{"compound": "bare Si(100), with buckled dimers (p(2×2))", "system": "one impact of a neutral 35 eV Ar atom, incident along the normal, aimed at a point 0.1 Å from the middle of the widest gap between the top atoms, on a line that passes 2.00 Å from Si 1.4 Å below the top and 0.10 Å from Si 2.7 Å below the top, slab at 0 K, at the moment of the greatest force on the projectile", "method": "PBEsol on r²SCAN geometries", "remark": "not checked against measurements; one trajectory, not a mean", "potential energy U, with U = 0 for the slab at rest and the projectile infinitely far away [eV]": 16.87}